Simulation summary

Calculations on KLaI4 (space group P2/m) with r2SCAN+rVV10 yield a formation energy relative to the convex hull of 85 meV per atom, an E_coh of 3.50 eV per atom, a ρ of 4.02 g/cm^3 and a SOC-corrected formation energy of -1.661 eV per atom.
With DFT-r2SCAN, we obtain for ZrCrAgS4 (space group Imma) a formation energy relative to the convex hull of 6 meV per atom, an E_coh of 4.60 eV per atom and a ρ of 4.38 g/cm^3.